When Ag3GeSr2 (space group Pmm2) is calculated with DFT (r2SCAN), the enthalpy of formation is -0.35 eV/atom.

We ran DFT (r2SCAN) on InLa9Sn2 (space group P4/mmm) and found that its per-atom electron population of the occupied La(5d) states is 2.3, its band center ε_5d − EF of occupied La states is -1.17 eV, its per-atom electron population of the occupied La(4f) states is 0.1, its band center ε_4f − EF of occupied La states is -0.85 eV, its per-atom electron population of the occupied In(5s) states is 1.2 and its band center ε_5s − EF of occupied In states is -5.20 eV.

When 2H-Se2Ta (space group P6_3/mmc) is calculated with r²SCAN+rVV10, the band-gap shift per unit pressure is -39.8 meV/GPa, the calculated dE_g/d ln V is 1.46 eV, the calculated change in the smallest direct energy gap per unit volumetric strain is 1.25 eV, the fractional change in magnetic moment per fractional change in volume is 0.46 and the K is 36.8 GPa. In experiments on Se2Ta (phase not stated), the bulk modulus is 44 GPa.

We ran DFT (r2SCAN) on Al4IrNiRu2 (space group R-3m) and found that its per-atom electron population of the occupied Al(3p) states is 2.1 and its band center ε_3p − EF of occupied Al states is -4.44 eV.

We ran r²SCAN+rVV10 on In3PS3 (space group Pmn21) and found that its energy separation between the two highest valence bands is 0.03 eV.

We ran DFT (r2SCAN) on PdScSn (space group P-62c) and found that its V/N is 19.4 Å³ per atom.

We ran DFT (r2SCAN) on Ga3Mg2Rh (space group P6_3/mmc) and found that its G is 43.7 GPa, its elastic modulus is 114 GPa, its Poisson's ratio ν is 0.31, its density is 6.10 g/cc, its K is 98.7 GPa and its universal anisotropy is 0.13.

We ran DFT (r2SCAN) on AlFe6Ti5 (space group Immm) and found that its bulk modulus K is 207 GPa.